bare, unpassivated (110) RuAl, surface Al atom (bonded to 6 Ru and 3 Al, and to Zn of the adsorbate; 0.1 Å below the adsorbate-free surface's top heavy atom; one of 2 alike) beside intact adsorbed ZnEt2, areal coverage of 1.00 per square nanometer
functional: PBEsol ΔSCF on r2SCAN+rVV10 geometries
remark: its lab check passed, but had no case like this; its calibration, in a metal, may not carry over; at best metastable, as a reacted form is lower
Al 2p3/2 XPS peak position on a Fermi-referenced binding-energy scale calibrated with one measured line: 71.68 eV

hydroxylated α-Al2O3(0001) termination with 15.3 μ-OH/nm², surface Al atom (bonded to 5 O; 1.4 Å below the adsorbate-free surface's top heavy atom) beside the adsorbed product of the step O-MoCl4* + H2O → O-MoCl3(OH)* + HCl (earlier: MoCl5 binds at O-H and loses Cl as HCl), areal coverage of 0.73 per square nanometer
functional: HSE06 ΔSCF on r2SCAN+rVV10 geometries
remark: its lab check passed, but had no case like this; its calibration, in a metal, may not carry over; the product may have lower forms
Al 2p3/2 core-electron binding energy (CEBE) from the adsorbate-free substrate's vacuum level on a scale anchored to one measured line: 77.81 eV

non-crystalline SiO2 carrying 4.1 OH per nm² of surface, Al atom (in C6H20AlN3; bonded to 3 N, and to O of the surface) of reacted Al(NMe2)3 (turned into C6H20AlN3 (with H2 from the slab, on O)), areal coverage of 0.69 per square nanometer
functional: PBEsol ΔSCF on r2SCAN+rVV10 geometries
remark: its lab check passed, but had no case like this; one small patch, and a learned potential made the glass; the surface is metastable, as it has a lower form; its calibration, in a metal, may not carry over; other products may be lower
Al 2p3/2 core-electron binding energy (CEBE) from the adsorbate-free substrate's vacuum level on a scale anchored to one measured line: 79.70 eV

AlN(10-10) with one NH2 on each surface Al atom and one H on each surface N atom, Al atom (in C2H5Al; bonded to C, and to 3 N of the surface) of the adsorbed product of the step N-H* + N-AlEt2* → (N)2AlEt* + C2H6 (earlier: AlEt3 monomer binds at N-H and loses Et as C2H6), areal coverage of 1.08 per square nanometer
functional: PBEsol ΔSCF on r2SCAN+rVV10 geometries
remark: its lab check passed, but had no case like this; its calibration, in a metal, may not carry over; the product may have lower forms
Al 2p3/2 core-electron binding energy (CEBE) from the adsorbate-free substrate's vacuum level on a scale anchored to one measured line: 77.29 eV

bare NiAl(110), surface Al atom (bonded to 6 Ni and 4 Al, and to C of the adsorbate; level with the adsorbate-free surface's top heavy atom) beside intact adsorbed CH3, coverage 1.08 per nm²
functional: r2SCAN ΔSCF on r2SCAN+rVV10 geometries
remark: its lab check passed, but had no case like this; its calibration, in a metal, may not carry over
Al 2p3/2 XPS peak position on a Fermi-referenced binding-energy scale calibrated with one measured line: 72.63 eV